With CHGNet 0.3.0 (machine-learned potential), we obtain for the (110) surface of chalcopyrite CuInSe2 [I-42d] (6.2 Å film) a surface energy of 0.18 J/m^2.